Simulation summary

[r2SCAN] CO2-III in Cmce (remark: doubtful: it includes the strain energy of another functional's geometry): energy relative to the P42/mnm phase = -0.23 meV/atom
[HSE06+D3] CSe2 in Pbcn: energy relative to the P42/mnm phase = -5.77 meV/atom
[PBEsol] wurtzite beryllium oxide: energy relative to the P42/mnm phase = -19.12 meV/atom
[r2SCAN] α-KrF2 in I4/mmm (remark: doubtful: it includes the strain energy of another functional's geometry): energy relative to the P42/mnm phase = -10.20 meV/atom